With r²SCAN, we obtain for Ba2CaAu [R3m] an E_f of -0.37 eV/atom. Calculations on AgAlSiSe4 [I-4] with GGA-PBEsol yield an E_f of -0.51 eV/atom. With PBEsol+D3(BJ), we obtain for SrCF [C2/m] (remark: doubtful: it includes the strain energy of another functional's geometry) an E_f of -1.95 eV/atom. Calculations on Nb5SiAs2 [I4/mcm] with HSE (remark: doubtful: it includes the strain energy of another functional's geometry) yield an E_f of -0.77 eV/atom. Calculations on Hf2TiS4Se2 [P-3m1] with r²SCAN+D3(BJ) yield an E_f of -1.65 eV/atom. With BEEF-vdW, we obtain for HfMoGe [Pnma] (remark: doubtful: it includes the strain energy of another functional's geometry) an E_f of -0.51 eV/atom. Calculations on a sheet of MoSSe [Pnnm] (1 layer) with r²SCAN+D3(BJ) yield an E_f of -0.83 eV/atom. Calculations on a sheet of CdMn2Br6 [P-31m] (1 layer) with LAK (remark: doubtful: it includes the strain energy of another functional's geometry) yield an E_f of -1.36 eV/atom. With r²SCAN, we obtain for Cu2TaNb3Sb6 [Fmm2] an E_f of -0.18 eV/atom. Experiment gives In2O3 (Ia-3) a formation enthalpy of -925.79 kJ/mol (cubic, 298.15 K). With SevenNet-l3i5 (machine-learned potential), we obtain for bixbyite In2O3 [Ia-3] an E_f of -1.59 eV/atom. Calculations on Sr2TaNbN2O4 [I4] with GGA-PBEsol yield an E_f of -2.45 eV/atom. With r²SCAN, we obtain for SrCa2Zn3 [P4/mmm] an E_f of -0.20 eV/atom. Calculations on Sc2Zr2Ag [I4/mmm] with r²SCAN yield an E_f of -0.10 eV/atom. Calculations on In3GaSb3As [Pm] with GGA-PBEsol yield an E_f of -0.03 eV/atom. With r²SCAN, we obtain for InMnI3 [C2/m] (remark: not the ground state; doubtful: it includes the strain energy of another functional's geometry) an E_f of -0.80 eV/atom. With GGA-PBEsol, we obtain for CaBi [P4/mmm] an E_f of -0.77 eV/atom. Calculations on IrPtPd4Ge8 [P-1] with PET-OMat-S (machine-learned potential) yield an E_f of -0.34 eV/atom. With GGA-PBEsol, we obtain for LaPtPdIn [R3m] an E_f of -0.82 eV/atom. Calculations on Cs2MoOF5 [I4mm] with r²SCAN yield an E_f of -2.93 eV/atom. With HSE, we obtain for Ba2BiSbO6 [R-3] an E_f of -2.10 eV/atom. Calculations on Ru4Ir4Co [I4/mmm] with PET-OMat-S (machine-learned potential) yield an E_f of 0.01 eV/atom. With r²SCAN, we obtain for Y2Sc5N7 [C2/m] an E_f of -2.07 eV/atom. With vdW-DF-cx, we obtain for Ti4TaRu5 [P4/mmm] (remark: doubtful: it includes the strain energy of another functional's geometry) an E_f of -0.66 eV/atom. With r²SCAN, we obtain for BaSrSnO4 [Cmcm] an E_f of -2.65 eV/atom.